Computed values

Sn2ZrBa3O9 in P-3m1 was studied in optB88-vdW, where its theoretical band gap equals 2.59 eV.